First-principles data

At the r2SCAN+rVV10 level, the hexagonal FeSn(10-10)/cubic LaMg(100) interface shows a W$_{sep}$ of 2.19 J/m2, a shortest nearest-neighbor distance across the interface of 2.85 Å and a contact potential difference of 1.79 eV.
According to r2SCAN+rVV10, a CH/ZrSe$_{2}$ heterobilayer (remark: unreliable, as it has next to no gap) has an interlayer binding energy of 13.7 meV/Å^2, an interlayer distance of 2.77 Å and an interface dipole (ID) of -0.444 eV.
According to r2SCAN meta-GGA, the (111) surface of FeSi-type RuSi [P213] (remark: may be polar) has a surface energy γ of 2.47 J/m2.
At the r2SCAN+rVV10 level, the rhombohedral Ni$_{3}$Se$_{2}$(10-11)/monoclinic TaAs$_{2}$(20-1) interface shows a W$_{sep}$ of 1.21 J/m2, a shortest nearest-neighbor distance across the interface of 2.32 Å and a contact potential difference of -0.520 eV.
At the HSE06 with r2SCAN's spin-orbit shift level, a ScOBr/Cu$_{2}$WS$_{4}$ heterobilayer shows a theoretical band gap E$_{g}$ of Cu$_{2}$WS$_{4}$ of 2.48 eV and a theoretical band gap E$_{g}$ of ScOBr of 4.83 eV.
According to r2SCAN+rVV10, the cubic InSb(110)/monoclinic LuNbO$_{4}$(110) interface has a W$_{sep}$ of 0.447 J/m2, a shortest nearest-neighbor distance across the interface of 2.28 Å and a dipole-induced potential shift at the interface of 0.590 eV.
According to r2SCAN+rVV10 with HSE06 band edges, Fm-3m Xe(111) on Cmce BaSiN2(010) has a valence band step from BaSiN$_{2}$ to Xe of -5.58 eV and a conduction band step from BaSiN$_{2}$ to Xe of -2.75 eV.
At the r2SCAN+rVV10 level, P63/mmc Zr(10-11) on Pnnm FeSe2(001) (remark: this method failed a lab check: work of separation) shows a W$_{sep}$ of 3.38 J/m2.